According to r²SCAN, the NbCrGe(0001) surface (No. 189) (outermost layer Cr₃Ge₂, subsurface Nb₃Ge) has a work function Φ of 4.4 eV.